a shorted capacitor of polar (Pca21) Hf0.5Zr0.5O2 (001) between Si-ended CoSi2(001) electrodes, 8 cation planes thick, ordered alloy, fluorite-type CoSi2 strained to fit the film, abrupt single-domain model, polarization counted from cubic fluorite, with 1/2 O added for each outermost cation at its top interface; LDA on r2SCAN+rVV10 geometries (remark: not checked against measurements; the electrode is strained by up to 5.1%); polarisation-induced change in mean electron barrier Δφn (both interfaces, up state minus down state) -0.77 eV; excess energy of the P↑ state over the P↓ state -0.03 J m⁻²
reconstructed, initially unterminated m-HfO₂(001) with 2 F substituting for each O (0.9 per nm²), recoil ejection of Hf from the surface, 0 K, 1.06 nm² cell, Hf kicked outward along the normal, 5 Hf-O and 1 Hf-F bonds to the surface, 1.20 Å below the topmost atom; DFT-r2SCAN (remark: on a coarse k-mesh that may miss the band edges); calculated slab Eg before the momentum kick 4.29 eV
free-standing wurtzite (P6_3mc) AlN(10-10) slab with 6 cation layers, 3×2 cell, bare, 1 In_Al per 92 Å² cell, dopants in the outermost cation layer; r2SCAN+rVV10 (remark: not checked against measurements); effective coordination number averaged over In sites 3.0; average length of the bonds formed by indium 2.073 angstrom; ⟨q_Bader⟩ of In 1.45 e; mean Δ(bond vector) far from dopants 0.00 angstrom
fluorinated m-HfO₂(-111) with 18.3 F/nm², reaction Hf(CF3COO)4* → Hf vacancy + Hf(CF3COO)4(g) at a top Hf atom (originally bonded to 6 F; already out on the surface, 6.3 Å from its lattice site), 1.31 nm² cell of a rebuilt version of the surface; RPBE//r2SCAN+rVV10 (remark: not checked against measurements; crowded by its periodic images; includes a rearrangement of the surface; the surface has many rebuilt forms, and lower ones may exist; the surface is metastable, as it has a lower form); desorption energy of the volatile etch product -0.11 eV
*CH₃CHCHC → *CH₂CHCHC + *H over Co(0001); optB88-vdW//rev-vdW-DF2 (remark: the same calculation in rev-vdW-DF2 missed its lab check); forward activation barrier from the adsorbed reactant 0.48 eV
Ir(111), with a quarter layer of O in fcc hollows (2×2), recoil ejection of O from the surface, individual trajectory of oxygen recoiling perpendicularly outward from the very top of the slab, initial kinetic energy 4.96 eV, 3 O–Ir bonds to the surface, 0 K, 1.02 nm² cell; r2SCAN molecular dynamics; perpendicular kinetic energy E⊥ of O at 7.31 fs 3.53 eV; perpendicular kinetic energy E⊥ of O at 17.17 fs 1.47 eV; perpendicular kinetic energy E⊥ of O at 32.47 fs 0.69 eV; perpendicular kinetic energy E⊥ of O at 50.47 fs 0.43 eV
hydrogen interstitial (H_i) in amorphous Ga₂O₃, number of atoms: 180, sample index: 6; HSE06 (relaxed in HSE06) + transition-state theory with r2SCAN prefactors (remark: a learned potential made the glass; the activation energy is too high, to judge by measurements); common logarithm of the pre-exponential diffusion constant D₀ in cm² s⁻¹, charge state +1, 100 to 400 °C -1.6
nickel monosilicide [Pnma], free-standing 1.11 nm thick (001) film, 16 atomic planes, both surfaces ending in Si 0.59 Å above the adjacent Ni plane as cut, ordered N overlayer adsorbed on the upper surface at 5.9 atoms nm⁻², current in the [010] direction at 300 K, from atomic-sphere projections; DFT-r2SCAN; fraction of the ballistic conductance carried by layer 12 from the top (Si) 1.8 %; fraction of the ballistic conductance carried by layer 13 from the top (Si) 1.7 %; fraction of the ballistic conductance carried by layer 14 from the top (Ni) 8.1 %; fraction of the ballistic conductance carried by layer 15 from the top (Ni) 10.2 %; fraction of the ballistic conductance carried by layer 16 from the top (Si) 4.1 %